Computed values

crystal  space group  case  theory  calculated bandgap of the PV cell absorber [eV]
PbSn6GeS8  R3  light: lamp, lifetime: 1, gap: HSE06, bands: semilocal  HSE06, with r2SCAN's spin-orbit correction  1.18